Simulation summary

Calculations on a surface C atom (bonded to 3 C, and to Si of the adsorbate; 0.2 Å above the adsorbate-free surface's top heavy atom) beside reacted SiMe3Cl (split into C2H6ClSi (on C) and CH3 (on C)) on clean diamond(100) in the symmetric-dimer (2×1) structure (coverage 0.99 per nm²) with r2SCAN on r2SCAN+rVV10 geometries (remark: other products may be lower) yield a Bader charge of C (ground state) of -0.62 e and a Bader charge of C (with the core hole, counting its charge) of -1.15 e.
Calculations on a single Fe adatom on Si(111), with one H on each top Si atom (including any reaction with the surface) with rev-vdW-DF2 (remark: the same calculation in r2SCAN+rVV10 missed its lab check; an atom lies within the surface; it reacts with the surface, and a lower structure may well be missing) yield a binding energy against the free atom (positive if bound) of 3.33 eV.
With one-shot HSE06 on r2SCAN+rVV10 orbitals and geometries, we obtain for an unsupported (100) nanosheet comprising 6 cationic layers of orthorhombic Pca21-Hf0.5Zr0.5O2 (polar axis c, Hf and Zr in alternate planes, 1×2 cell, bare, doped with 1 Ba for Hf and 1 O vacancy per 51 Å² cell, dopants in the middle layers) (remark: not checked against measurements) a solution energy (taking up rock-salt BaO and giving off monoclinic HfO2) of 1.567 eV per Ba.
Calculations on Zn on Hf's site in HfZrO4 [Pc] (polar orthorhombic phase, Hf and Zr in alternate (001) planes, charge -1, spin 1/2, about C1 symmetry, nucleus: Zn with 6 O at 2.09 to 2.26 Å, part of the defect, 2.09 Å from the atom with the most spin) with DD-PBE0 on HSE06 geometries (remark: this charge is never the stable one; the sign means little, as η is near 1) yield a quadrupole coupling eQVzz/h of ⁶⁷Zn of -9.96 MHz.
With LAK on r2SCAN geometries, we obtain for an O atom (bonded to 2 In and 2 Ga; 2.68 Å from the defect) at an O vacancy holding one H (charge -1; as H on metal; the missing O was bonded to 3 Ga; nearest metals Ga at 1.9 Å, Ga at 2.2 Å, Ga at 2.5 Å, Ga at 2.5 Å and Ga at 2.9 Å) in amorphous indium-gallium oxide (1:2 In:Ga) (remark: such values missed their lab check; a learned potential made the glass; metals trap two of the electrons, and in HSE06 such forms are almost never as stable as charge +1; includes a lasting rearrangement of the glass) a quadrupole coupling C_Q of ¹⁷O of -1.77 MHz.
Calculations on an extra Be atom in fluorosilicate glass (SiOF) with 7% F (charge 0, mean over cells) with r2SCAN+rVV10 on r2SCAN geometries (remark: not checked against measurements; the glass is a bond-switching model; charge or spin leaves the guest in some cells; a lower path may be missing) yield a barrier to migrate 10 Å from its lowest site of 3.59 eV.
With ωB97M-V//ωB97X-D3(BJ), we obtain for the gas-phase dissociation MoCl5(OSiMe3)⁻ → MoCl4(OSiMe3) + Cl⁻ (remark: not checked against measurements; far from the other functionals) a dissociation energy at 0 K of 2.14 eV.
Calculations on CH2NH adsorbed on Al-terminated D023-ZrAl3(110) with detailed balance with unit sticking on RPBE//rev-vdW-DF2 (remark: the same calculation in rev-vdW-DF2 missed its lab check on binding energies) yield a log10 of the desorption rate constant in s⁻¹ (200 °C) of 6.9, a log10 of the desorption rate constant in s⁻¹ (300 °C) of 8.8 and a log10 of the desorption rate constant in s⁻¹ (400 °C) of 10.1.